Y₂CuAl₃ (P6₃/mmc) was studied in DFT-PBEsol, where its K_0 equals 86 GPa.

Within DFT-PBEsol, Mg4Cu2Zn (R-3m) is found to have a K_0 of 57 GPa.